{"formula": "silanol-terminated SiO2 (α-cristobalite, (101) face) with 4.9 single ≡Si–OH sites per nm²", "case": "C atom (in C9H27N3Sn; bonded to H, 2 C and Sn) of reacted Sn(iPr)(NMe2)3 (turned into C9H27N3Sn (with H2 from the slab, on O)), coverage 0.61 × 10¹⁴ cm⁻²", "xc": "PBEsol ΔSCF on r2SCAN+rVV10 geometries", "remark": "not checked against measurements; other products may be lower", "core-level C 1s binding-energy shift (relative to C bonded to H, 2 C and Sn in gaseous Sn(iPr)(NMe2)3) [eV]": 0.43}